Simulation summary

When Cr on Zn's site in CuZnGaSe3 (Cm) is calculated with r²SCAN with HSE06 band edges, the transition level above valence band (+1/0) is 0.28 eV, the transition level below conduction band (+1/0) is 0.92 eV, the transition level above valence band (0/-1) is 1.12 eV and the transition level below conduction band (0/-1) is 0.07 eV.

We ran r²SCAN+rVV10 with HSE06 band edges on a substitutional Mg impurity at the La site in CuLa3SiSe7 (P6_3) (remark: further charges may be stable) and found that its transition level above valence band (0/-1) is 0.42 eV and its transition level below conduction band (0/-1) is 1.85 eV.

When Al on Ti's site in SrMg3TiN4 (I41/a) is calculated with HSE (remark: further charges may be stable), the transition level above valence band (0/-1) is 0.47 eV and the transition level below conduction band (0/-1) is 3.13 eV.

We ran r²SCAN with HSE06 band edges on a substitutional N impurity at the O site in strontium tellurate (SrTeO4) (Pbcn) (Wyckoff position 8d at (0.19, 0.46, 0.57)) and found that its transition level above valence band (+1/0) is 0.18 eV, its transition level below conduction band (+1/0) is 4.14 eV, its transition level above valence band (0/-1) is 2.29 eV and its transition level below conduction band (0/-1) is 2.03 eV.

We ran DD-RSH-CAM on a vacant S site in AGS (AgGaS2) (Pna2_1) (Wyckoff site 4a, x = 0.1, y = 0.14, z = 0.61) and found that its transition level above valence band (+2/0) is 1.28 eV, its transition level below conduction band (+2/0) is 1.67 eV, its transition level above valence band (0/-1) is 2.48 eV, its transition level below conduction band (0/-1) is 0.47 eV, its transition level above valence band (-1/-2) is 2.83 eV and its transition level below conduction band (-1/-2) is 0.11 eV.

When a vacancy–As defect pair (Va_Si–As_Si) in c-silicon is calculated with HSE, the transition level above valence band (+1/0) is 0.18 eV, the transition level below conduction band (+1/0) is 0.97 eV, the transition level above valence band (0/-1) is 0.79 eV and the transition level below conduction band (0/-1) is 0.35 eV.

When Ni on Zn's site in Zn2VN3 (Cmc21) is calculated with r²SCAN with HSE06 band edges (remark: further charges may be stable), the transition level above valence band (+1/0) is 0.96 eV, the transition level below conduction band (+1/0) is 1.39 eV, the transition level above valence band (0/-1) is 2.07 eV and the transition level below conduction band (0/-1) is 0.27 eV.

When F on S's site in YPS4 (I41/acd) (site 32g at 0.09 0.11 0.0) is calculated with HSE, the transition level above valence band (+1/-1) is 1.83 eV and the transition level below conduction band (+1/-1) is 1.38 eV.